First-principles data

| Compound | System | Functional | Remark | Result |
|---|---|---|---|---|
| [Cr(SO$_4$)$_2$(H$_2$O)$_4$]⁻(aq) | octahedral, quartet, ligand bound by 2 sulfuryl O; ligand, in any protonation state: sulfate | B3LYP-D4/C-PCM with no outer waters | - | highest harmonic vibrational frequency 3772 cm^-1 |
| HfF4(100) | reaction Hf* + 4 F* + 4 iPrOH(g) → Hf vacancy + Hf(OiPr)4(g) + 4 HF(g) at a top Hf atom (originally bonded to 6 F), 1.52 nm² cell | rev-vdW-DF2//r2SCAN+rVV10 | r2SCAN+rVV10 missed its lab check on which materials etch | overall reaction energy per removed atom 4.36 eV |